## (001) monoclinic KSnBr2F surface (P2_1/m, monoclinic)
r2SCAN+rVV10 results
semilocal electron affinity: 2.91 eV
semilocal ionisation energy: 6.14 eV